Calculated properties

Compound & System & Theory & Remark & Result \\
\hline
hydrogen-terminated Si(110) surface & band of the Ge-H stretch of GeH bonded to Ge and two Si (2 modes per cell) at the reacting site before the step H* + H* → H2(g) (at two bonded surface atoms (Ge-H and Ge-H)), 1.3 nm² cell & DFT-PBEsol & not checked against measurements; rough, from few k-points & IR intensity per cell summed over both in-plane directions 270 km/mol \\
amorphous SiO2 with 4.1 OH per nm² & band of the rock of CH3 bonded to Si (mixed with the antisymmetric Si-C stretch of CH3 bonded to Si; the 3rd highest in wavenumber of 3 such; one mode per cell) at the reacting site after the step O-H* + SiMe3Cl → O-SiMe2Cl* + CH4, 1.5 nm² cell & rev-vdW-DF2 & not checked against measurements; one small patch, and a learned potential made the glass; the product may have lower forms & absolute IR intensity A per cell (E-field perpendicular to the surface) 0.0 km/mol \\
β-Si3N4(0001) with surface densities of 6.0 nm⁻² for NH2 and 6.0 nm⁻² for NH & band of the bend of CH bonded to two C and Hf (mixed with the C-C stretch of CH bonded to two C and Hf; the highest in wavenumber of 5 such; one mode per cell) at the reacting site after the step N-H* + Hf(MeCp)2Me(OMe) → N-Hf(MeCp)2(OMe)* + CH4, 1.5 nm² cell & r²SCAN+rVV10 & not checked against measurements; the product may have lower forms & absolute IR intensity A per cell (E-field perpendicular to the surface) 0.8 km/mol \\